PET-OMat-S (machine-learned potential) run on silicon ditelluride (SiTe2) (space group I-42d, tetragonal), under uniaxial strain of -1.6% in the [001] direction finished: mean lattice thermal conductivity at 300 K = 1.820 W/(m K), lattice thermal conductivity across the c axis at 300 K = 1.812 W/(m K), lattice thermal conductivity along the c axis at 300 K = 1.836 W/(m K), mean lattice thermal conductivity at 300 K with a single isotope of each element = 1.864 W/(m K)